DFT results

Nb2O3F3 [Cmm2]
functional: HSE
calculated smallest valence-to-conduction band separation at the same k-point: 1.76 eV
calculated density: 3.94 g/cm3